With DFT-HSE06, we obtain for LaLuO3 [C2/m] (remark: doubtful: the cell and its end members may not have kept one structure) a Lu2O3–La2O3 mixing energy (P-3m1 endmembers as reference) of 40.09 meV per atom.